Calculated properties

DFT (LDA) run on Ga6Se5S (space group #156) finished: elastic constant C13 = 14.35 GPa, elastic constant C33 = 35.35 GPa, elastic constant C44 = 11.63 GPa, Poisson's ratio (Hill average) = 0.247
DFT-PBEsol run on Zn4OTe3 (space group #215), +1.5% biaxial strain in the (001) plane finished: lowest optical phonon at the zone centre (negative if imaginary) = 55.68 cm⁻¹
DFT-PBEsol run on Pd3O8 (space group R-3) finished: density of states within about 0.4 eV of the Fermi level = 0.512 states/eV per atom, elastic constant C11 = 204.8 GPa, elastic constant C12 = 140.3 GPa, elastic constant C13 = 84.44 GPa, elastic constant C33 = 168.4 GPa, elastic constant C44 = 3.01 GPa
DFT-HSE06 run on NiIr7 (space group #225) finished: lowest optical phonon at the zone centre (negative if imaginary) = 97.21 cm⁻¹
SevenNet-0 (machine-learned potential) run on Ir5Pt (space group #65) finished: volume = 14.8 Å³ per atom
DFT-r2SCAN run on ScPdCoIn (space group #216) finished: volume = 16.5 Å³ per atom
PBEsol+SOC run on L12 MnPt3 finished: net magnetic moment = 1.04 μB per atom [measured: saturation moment per atom = 1.01 μB (Cu3Au type, 0 K, ordered state)]
SOGGA run on hafnium lead carbide MAX phase finished: volume = 17.4 Å³ per atom
DFT-HSE06 run on Ta3ZrW2 (space group #123), +3% uniaxial strain along [001], other dimensions held finished: calculated band gap = 0.00 eV
r2SCAN+D3(BJ) run on KMg4As3 (space group #166) finished: lowest optical phonon at the zone centre (negative if imaginary) = 71.56 cm⁻¹, mean electronic relative permittivity = 6.635, long-wavelength refractive index (mean over directions) = 2.576
DFT-r2SCAN run on Cd2Sn2SSe3 (space group #156) finished: hole mass (harmonic mean over directions) = 0.635 m_e
AFQMC run on zinc-blende BeSe (space group F-43m), at 10 GPa finished: bulk modulus = 122 GPa [measured: BeSe (F-43m) at ambient pressure: bulk modulus = 92.2 GPa]
SOGGA11 run on MgPt2Si2 (space group C2/m) finished: density of states within about 0.2 eV of the Fermi level = 0.283 states/eV per atom
DFT-r2SCAN run on Co4Al3Ge (space group #123) finished: volume = 11.5 Å³ per atom
PET-MAD-S 1.6 (machine-learned potential) run on MgScZnPt (space group P4mm) finished: shear modulus (Hill average) = 38.91 GPa, Young's modulus (Hill average) = 100.2 GPa, elastic constant C11 = 108.2 GPa, elastic constant C12 = 75.14 GPa, elastic constant C13 = 58.50 GPa, elastic constant C33 = 106.3 GPa
DFT-r2SCAN run on LiAgCaPbBr6 (space group #146) (remark: doubtful) finished: hole mass (harmonic mean over directions) = 3.421 m_e
DFT-HSE06 run on AgInTe2 (space group I-42d), -2.4% biaxial strain in the (100) plane finished: lowest optical phonon at the zone centre (negative if imaginary) = 29.65 cm⁻¹
WC run on V4GePN2 (space group #187) finished: density of states within about 0.2 eV of the Fermi level = 0.688 states/eV per atom
DFT-PBEsol run on IrCu3 (space group Pmmm) finished: bulk modulus = 209 GPa
DFT-r2SCAN run on CSiGe2 (space group #25) finished: density = 4.833 g/cm³, mean distance to the nearest neighbour = 2.067 Å, lattice constant a = 3.196 Å, lattice constant b = 3.769 Å, lattice constant c = 5.289 Å, mean distance from the C site to its 4 nearest neighbours = 2.005 Å
DFT-PBEsol run on caesium astatide (space group #221) finished: mean electronic relative permittivity = 3.876, long-wavelength refractive index (mean over directions) = 1.969, birefringence (extraordinary less ordinary index) = 0.000
DFT-HSE06 run on Ag2BiAsO6 (space group C2) finished: volume = 13.9 Å³ per atom
DFT-HSE06 run on K5H4F (space group #71) finished: calculated smallest direct gap = 4.822 eV
DD-r2SCANH run on SiSSe (space group #46) finished: calculated smallest direct gap = 4.786 eV